DFT results

GFN1-xTB (tight binding) predicts that Sn4Ge7Si (P3m1) (-1% biaxial strain in the (0001) plane) has a volume per atom of 26.3 A^3/atom. r²SCAN-L gives lithium indium ditelluride (R-3m, #166) a formation energy per atom of -0.63 eV/atom. PBEsol predicts that HfTiSi2O8 (I-4m2) has a formation energy per atom of -3.05 eV/atom. PET-MAD-S 1.6 (machine-learned potential) gives HgPd<sub>7</sub> (Fm-3m, #225) a bulk modulus B of 159 GPa. HSE06 predicts that ZrTaRu2 (Fm-3m) has a D(E) averaged from about 0.2 eV below to about 0.2 eV above E<sub>F</sub> of 0.527 states/eV per atom, a mean Fermi velocity ⟨v<sub>F</sub>⟩ of 4.882 10⁵ m/s, an arithmetic mean of the Voigt and Reuss shear moduli of 79.12 GPa, a VRH-averaged elastic modulus E of 213.6 GPa, a c<sub>11</sub> of 333.3 GPa and a c<sub>12</sub> of 189.0 GPa. r²SCAN+rVV10 gives AlN (Fm-3m) (-1% biaxial strain in the (110) plane) an E<sub>strain</sub> of 3.854 meV atom⁻¹ and a mean biaxial stress (tension positive) of -7.626 GPa. r²SCAN+SOC gives La2AgAu (R-3m) a formation energy per atom of -0.44 eV/atom. PBEsol gives Zr<sub>2</sub>N (P-3m1, #164) a formation energy per atom of -1.32 eV/atom.